DFT results

r2SCAN with HSE06 band edges gives a native S interstitial in Na₆MgS₄ (No. 186) (in the growth that favours it most) a midgap formation energy of 0.73 eV.
r2SCAN with HSE06 band edges predicts that a native Ga interstitial in InGa₇As₈ (No. 216) (in the growth that favours it most) (remark: further charges may be stable) has a midgap formation energy of 2.63 eV.
r2SCAN with HSE06 band edges predicts that N incorporated on the S sublattice in Ag₁₀Si₃S₁₁ (No. 2) (site 2i at 0.48 0.4 0.43, in the growth that favours it most) has a midgap formation energy of 1.25 eV.
r2SCAN with HSE06 band edges predicts that H in an interstitial position in Zr₃O₃N₂ (No. 8) (in the growth that favours it most) has a midgap formation energy of 0.71 eV.
r2SCAN with HSE06 band edges predicts that Y on C's site in 4H-SiC (P63mc) (site 2a at 0 0 0.19, in the growth that favours it most) (remark: further charges may be stable) has a midgap formation energy of 10.50 eV.
r2SCAN with HSE06 band edges predicts that Sn on Bi's site in Bi2Ge3O9 (P63/m) (in the growth that favours it most) has a midgap formation energy of 1.72 eV.
r2SCAN with HSE06 band edges gives a Zn monovacancy in ZnGeAsP (No. 9) (in the growth that favours it most) (remark: further charges may be stable) a midgap formation energy of 1.26 eV.
r2SCAN with HSE06 band edges gives a P antisite on the As site in Ga₄As₃P (No. 215) (in the growth that favours it most) a midgap formation energy of 0.01 eV.